r²SCAN+rVV10 gives the (010) facet of intermetallic BaBi2 in Cmcm, #63 an E_surf of 0.69 J m-2.
DFT (r2SCAN) gives the thorium copper germanide ThCu2Ge2 in I4/mmm, #139 a magnetic moment per atom of 0.00 Bohr magnetons per atom.
DFT (r2SCAN) gives ThIrSn in P-62m an E_form of -0.97 eV atom⁻¹.
r²SCAN+rVV10 predicts that KCaP in P4/nmm has an E_form of -0.97 eV atom⁻¹.
Our DFT code (PBEsol) gives Si: silicon with 2 C and 1 F added, structure 1f5461 an energy change from the start of -3.36 eV.
DD-RSH-CAM with spin-orbit coupling gives the lead magnesium iodide PbMgI4 in P2/m, #10 a calculated DD-RSH-CAM E_g(min. direct) − E_g(fundamental) of 0.26 eV.
r²SCAN+rVV10 predicts that the potassium tin selenide K4SnSe4 in Pnma, #62 has a volume per atom of 34.0 A^3/atom.
HSE06 configuration-coordinate curves (equal parabolas), with PBE+U band edges corrected to HSE06 gives the As dopant in Al9Ga27N36 a classical barrier for hole capture of 0.106 eV.
Our DFT code (PBEsol) predicts that TiN: the TiN(001) surface with 1 O and 2 H added, and 1 Ti removed, structure fee52c has an energy change from the start of -0.66 eV.
PET-MAD predicts that the (10-10) surface of CaNi3Zn2 in P6/mmm has a transition-state energy for NH3 dissociation (MLIP energies and geometries) of -0.34 eV, a non-dissociative NH3 adsorption energy for structures optimised and evaluated with a machine-learning interatomic potential of -0.78 eV and a NH3 dissociation final-state energy E_FS (adjacent fragments, ML potential energies and geometries) of -2.03 eV.
r²SCAN+rVV10 predicts that BaPdGe3 in I4mm has an E_form of -0.61 eV atom⁻¹.
DFT (r2SCAN) gives a He interstitial (He_i) in Ti2CP2 in R-3m, #166 a binding energy (BE) of one additional He atom of -2.51 eV, a volume change on inserting one He atom of 7.8 Å^3 and a net cell magnetic moment change ΔM for one added He atom of 0.00 μ_B.
r²SCAN+rVV10 gives a neutral S vacancy in Bi2Zr2S7 in R-3m (S-rich) a ΔE_f of 1.45 eV.
r²SCAN+rVV10 gives the (10-10) facet of lithium tin sulfide LiSnS2 in P-3m1, #164 a work function of 5.05 eV.
hybrid DFT (HSE06) predicts that Mg3NF3 in Pm-3m, #221 has a calculated smallest direct gap of 5.41 eV.
DFT (r2SCAN) predicts that intermetallic LaIrAgSn2 in P4/nmm, #129 has a theoretical density of 9.65 g/cm³, an energy above the lowest-energy combination of other phases of 0 meV atom⁻¹, an E_coh of 4.71 eV atom⁻¹ and a Fermi-level density of states of 0.49 per eV per atom.
VASP (PBE) gives Ag on Ag(100) at +2% strain, at 285 K and 0.5 ML/s a surface diffusion barrier on terraces of 0.470 eV, a downward interlayer diffusion barrier of 0.600 eV, a base-10 logarithm of the areal density of islands in cm⁻² of 12.64, a relative exposed seed area (1 ML deposited) of 30.5 % and an atoms embedded in the seed layer by exchange of 0.0 %.
PET-MAD, by classical dynamics gives Li6(SO4)2S in C2 (element: Li, temperature: 600, vacancies: 2) a log10 Li self-diffusivity (or upper limit) in MD simulations with a universal machine-learned force field at T = 600 K and 2% Li-site vacancy concentration of -5.62 cm²/s, a log₁₀ Li-ion conductivity (or upper bound) at 600 K with 2% Li vacancies from MD with a universal interatomic potential of -0.50 S/cm and an Arrhenius activation energy of lithium diffusivity with 2% of lithium sites unoccupied from MD simulations using a foundation potential of 0.49 eV.
r²SCAN+rVV10 predicts that KAlPH in P3m1, #156 has a volume per atom of 19.9 A^3/atom.
DFT (r2SCAN) predicts that intermetallic YAl4 in Cmmm, #65 has a theoretical density of 3.39 g/cm³, an E_coh of 3.97 eV atom⁻¹ and a Fermi-level density of states of 0.358 per eV per atom.
r²SCAN+rVV10 gives the (110) facet of intermetallic LiLa2Os in Fm-3m, #225 a work function of 2.94 eV.
hybrid DFT (HSE06) predicts that Tl2SrXeS2 in P-3m1 has a calculated E_g of 2.43 eV.
DFT-PBE predicts that the (001) facet of intermetallic CsPtSn4 in I4/mcm, #140 has an E_surf of 0.20 J m-2.
DFT (r2SCAN) gives RbAlP2O6Cl2 in P-3m1 a magnetic moment per atom of 0.00 Bohr magnetons per atom.